MoCr2 [Fd-3m]; r2SCAN; D(E) averaged from about 0.4 eV below to about 0.4 eV above EF: 1.247 states/eV per atom
Ta₄MoS₃Se₇ [Cm], substitutional Cl impurity at the S site (Cl(S)) (site 1 of 3), 1 in 9; r²SCAN+D3(BJ) (remark: doubtful: the cells may differ in a second way, such as a distortion that only some of them made, so their differences needn't come from the stated change); D(E) averaged from about 0.4 eV below to about 0.4 eV above EF: 0.490 states/eV per atom
ordered Ba₀.₅Sr₀.₅PdGa [P3̄m1], substitutional Si impurity at the Ga site (Si(Ga)), 1 in 8; SOGGA; D(E) averaged from about 0.4 eV below to about 0.4 eV above EF: 0.735 states/eV per atom
RuCu₄Al₅ [Cm], neutral Cu vacancy (V(Cu)) (next to 6 Al, 3 Cu and 1 Ru), 30-atom cell; r²SCAN+SOC; D(E) averaged from about 0.4 eV below to about 0.4 eV above EF: 0.335 states/eV per atom